1. I-42d ZnSiAs2(100) on P-4m2 InGaP2(001) [zincblende (100)], fit 4: HSE06 hybrid DFT (remark: not checked against measurements) valence band lineup (ZnSiAs2 measured from InGaP2) 0.24 eV, conduction band lineup (ZnSiAs2 measured from InGaP2) 0.14 eV